Computed values

[PET-OMat-S (machine-learned potential)] Fe3Se4 (triiron tetraselenide) (No. 176): shear modulus (Hill average) = 28.76 GPa, Young's modulus (Hill average) = 68.53 GPa, elastic constant C11 = 68.56 GPa, elastic constant C12 = 17.09 GPa, elastic constant C13 = 19.53 GPa, elastic constant C33 = 85.66 GPa
[r²SCAN+rVV10] Bi3RbCs (No. 69): density of states within about 0.2 eV of the Fermi level = 0.172 states/eV per atom
[LDA] hexaiodobenzene (C6I6), -0.75% biaxial strain parallel to (001): hole mass (harmonic mean over directions) = 2.365 m_e
[PBEsol] GaAl3SbAs3 (P3m1): shear modulus (Hill average) = 34.49 GPa, Young's modulus (Hill average) = 87.88 GPa, elastic constant C11 = 113.8 GPa, elastic constant C12 = 44.52 GPa, elastic constant C13 = 32.28 GPa, elastic constant C33 = 137.8 GPa
[LDA] LaMnNP (P4/nmm), +3% biaxial strain in the (001) plane, other dimensions held: density of states within about 0.2 eV of the Fermi level = 0.559 states/eV per atom, spin polarisation near the Fermi level = 3.78 %, largest spin moment on one atom = 0.376 μB
[LDA] CuPd4 (No. 87): density of states within about 0.2 eV of the Fermi level = 1.677 states/eV per atom
[PBEsol] Cd3ZnSe4 (P-43m), on the lattice of Cd3ZnS4: birefringence (extraordinary less ordinary index) = 0.000
[MACE-MPA-0 (machine-learned potential)] Ni2AuAgIn2 (Amm2): lowest optical phonon at the zone centre (negative if imaginary) = 41.87 cm⁻¹